DFT results

DFT-LDA run on In2TeSe, atomically thin sheet, in-plane εxx = εyy = +2% finished: effective mass of electrons = 0.37 m₀
GGA-PBEsol run on InSc3N4 (I4/mmm), on the lattice of YSc3N4 finished: effective mass of electrons = 0.30 m₀
GGA-PBE run on CsH2SbO4 (P21), ε_biax = -1.5% in the (001) plane finished: effective mass of electrons = 0.63 m₀
GGA-PBEsol run on Pb3Ge3WO12 (R3), ε_biax = -2% in the (0001) plane (remark: doubtful) finished: effective mass of electrons = 2.37 m₀
GGA-PBE run on Ga2B3N4P (Imm2) finished: effective mass of electrons = 0.40 m₀
DFT-LDA run on 2H-SiC finished: effective mass of electrons = 0.35 m₀; vs observed: SiC (α, P63mc): electron mass = 0.6 m_e (averaged effective mass)
WC run on Mg2Cd4S3Se3 (P3m1) finished: effective mass of electrons = 0.13 m₀
r²SCAN run on ScAlO3 (Cm), uniaxially strained by -2.4% along [100] (remark: doubtful) finished: effective mass of electrons = 1.70 m₀
AM05 run on Pb3HfTi2O9 (Cmmm) finished: effective mass of electrons = 0.71 m₀
GGA-PBEsol run on SnSiO4 (C2), biaxially strained by +2.4% in the (010) plane, cell otherwise fixed finished: effective mass of electrons = 0.64 m₀
GGA-PBEsol run on Ag2ZnC4N4S4 (C2/c), +1.5% [100] uniaxial strain, lateral dimensions fixed finished: effective mass of electrons = 1.24 m₀
GGA-PBEsol run on Ga5AlAs6 (C222) finished: effective mass of electrons = 0.03 m₀
GGA-PBE run on GeSi2O6 (C2), ε_biax = +0.8% in the (001) plane finished: effective mass of electrons = 0.54 m₀
DFT-LDA run on CsKHCl (P4mm), uniaxially strained by -1.2% along [001] finished: effective mass of electrons = 0.77 m₀
r²SCAN run on BaCaZr2O6 (P4/mmm) finished: effective mass of electrons = 0.53 m₀
r²SCAN run on TiSiC2 (P3m1) (remark: doubtful) finished: effective mass of electrons = 0.95 m₀
r²SCAN run on NaZnBO3 (C2/c) finished: effective mass of electrons = 0.46 m₀
GLLB-SC run on Ca2PI (R-3m) finished: effective mass of electrons = 0.49 m₀
GGA-PBEsol run on Zr2N2O (P1), -4.5% uniaxial strain along [001] (remark: doubtful) finished: effective mass of electrons = 0.86 m₀
GGA-PBEsol run on Na2TaNbO6 (R3) finished: effective mass of electrons = 0.61 m₀
GGA-PBEsol run on SiGe5N8 (Pm), ε_biax = +0.75% in the (010) plane finished: effective mass of electrons = 0.27 m₀
rVV10 run on Al4TeSeS2 (P3m1) finished: effective mass of electrons = 0.63 m₀
GGA-PBEsol run on Ca2OF2 (Cmmm), at 1.5 GPa finished: effective mass of electrons = 0.63 m₀
GGA-PBEsol run on GeSiO4 (Cmmm) finished: effective mass of electrons = 0.34 m₀